Computed values

bilayer of H-MoSTe (S-Mo-Te from the bottom) on WSe2 midway between AbA BcB and AbA CaC stacking, sites lettered from the bottom, anions in capitals, strained to a common lattice
functional: rev-vdW-DF2 in Quantum ESPRESSO on VASP's geometries
remark: not checked against measurements; sensitive to the choice of valence shells
energy relative to AbA BcB stacking: 21.02 meV per unit cell

cubic (B1) GaN with 6.25% Ca on the cation sublattice and 2.08% compensating vacancies on the N sublattice, stress-free, one quasi-random Ga45Ca3N47 cell
functional: PBEsol
remark: the same calculation in r2SCAN+rVV10 missed its lab check
energy relative to the wurtzite phase: 678.8 meV per formula unit

monoclinic O2Zr in P21/c, native oxygen interstitial, charge +1, spin 1/2, about C1 symmetry, nucleus: Zr with 8 O at 2.10 to 2.30 Å, 2.19 Å from the atom with the most spin
functional: r2SCAN on HSE06 geometries
remark: this charge is never the stable one; the isotropic part is numerically unsure by about 3 MHz; the isotropic part lacks core polarization; in a test radical the isotropic part was over 25% off the all-electron value
isotropic ⁹¹Zr hyperfine coupling a: 8.33 MHz

gallium-doped tetragonal ZrO2 (space group P42/nmc) with Ga on 6.25% of its cation sites and compensating vacancies on 1.56% of its O sites, stress-free, one quasi-random Zr30Ga2O63 cell
functional: HSE06 on r2SCAN+rVV10 geometries
remark: not checked against measurements
highest filled level relative to the polar Pca21 phase's (aligned at the anions): -0.15 eV
lowest empty level relative to the polar Pca21 phase's (aligned at the anions): 0.24 eV

gas-phase dissociative ionization e⁻ + Mg(vinyl)Cl → Mg(vinyl) + Cl⁺ + 2 e⁻
functional: ωB97M-V//ωB97X-D3(BJ)
remark: not checked against measurements
thermochemical threshold energy at 0 K: 17.94 eV

gas-phase oxidative addition of CH3CH2I to RhCl(PF3) to form Rh(C2H5)ClI(PF3)
functional: transition-state theory with Eckart tunneling on PW6B95-D3(BJ)//ωB97X-D3(BJ)
remark: the same calculation in ωB97M-V missed its lab check on rates; needs a change of spin, so may be far slower; overstated, as the saddle lies below the reactants; may be far slower at low pressure; backside and radical paths weren't searched
log10 of the rate constant in cm³ molecule⁻¹ s⁻¹ (100 °C, singlet path, high-pressure limit): -9.7
log10 of the rate constant in cm³ molecule⁻¹ s⁻¹ (200 °C, singlet path, high-pressure limit): -10.2
log10 of the rate constant in cm³ molecule⁻¹ s⁻¹ (300 °C, singlet path, high-pressure limit): -11.1
log10 of the rate constant in cm³ molecule⁻¹ s⁻¹ (400 °C, singlet path, high-pressure limit): -11.8

Pca2₁ HfO2 with 3.12% Ca on cation sites, compensated by vacancies on 1.56% of O sites, (001) film at -1% biaxial strain, one quasi-random Hf31CaO63 cell, single domain, axis 1 the long one and 3 along the polarization as counted from fluorite
functional: LDA
remark: not checked against measurements
piezoelectric constant d33,f of a clamped film (along its normal): -2.70 pm/V

chlorinated (-111) surface of monoclinic HfO2 with terminal and bridging Cl coverages of 2.3 and 6.9 nm⁻², respectively, butanethiol adsorbed, 1.31 nm² cell
functional: transition-state theory on rev-vdW-DF2//r2SCAN+rVV10
remark: not checked against measurements; includes the strain of a crowded layer
log10 of the rate constant of molecular desorption in s⁻¹ (150 °C): 12.5